Simulation summary

According to PBEsol, a (001) film of MoNi2 (about 11 Å thick) has a cell parameter a of 2.586 angstrom, a mean nearest-neighbour (NN) spacing of 2.520 angstrom and a thickness between the outermost atoms of 8.909 angstrom.
According to r²SCAN, Hf4NbN5 [I4/m] has a cell parameter a of 7.128 angstrom, a unit-cell edge length c of 4.506 angstrom, a D_calc of 12.72 g cm⁻³, a mean nearest-neighbour (NN) spacing of 2.221 angstrom and a shortest interatomic distance of 2.212 angstrom.
At the r²SCAN level, RbBC4N4 (rubidium tetracyanoborate) [I41/a] shows a cell parameter a of 7.127 angstrom and a unit-cell edge length c of 14.63 angstrom. Measurements on it find a = 7.135, c = 14.82 Å (tetragonal).
At the r²SCAN level, LaO (lanthanum monoxide) [I-43m] shows a cell parameter a of 7.475 angstrom, a D_calc of 4.926 g cm⁻³, a mean nearest-neighbour (NN) spacing of 2.353 angstrom and a shortest interatomic distance of 2.353 angstrom.
According to r²SCAN+D3(BJ), ordered ZrS1.5Se0.5 [C2/m] has a cell parameter a of 16.01 angstrom, a unit cell dimension b of 3.708 angstrom and a unit-cell edge length c of 12.40 angstrom.
According to r²SCAN, ordered Pt2AgSe3.75S0.25 [Pm] has a cell parameter a of 7.624 angstrom, a unit cell dimension b of 7.569 angstrom and a unit-cell edge length c of 10.72 angstrom.
According to r²SCAN, Cu2Ru10Ir15Co9 [P31m] (closely spaced impurity pair) has a cell parameter a of 4.657 angstrom, a unit-cell edge length c of 25.34 angstrom and a shortest Cu–Cu distance of 2.688 angstrom.
At the r²SCAN level, Pd on the Ni site (6-fold site) in LaNiIn [P31m] (1/9 substitution) shows a cell parameter a of 7.615 angstrom, a unit-cell edge length c of 4.048 angstrom, a ⟨dNN⟩ (dopant site, 6-fold coordination) of 2.795 angstrom and a ΔV_atom/V_atom of 1.041 %.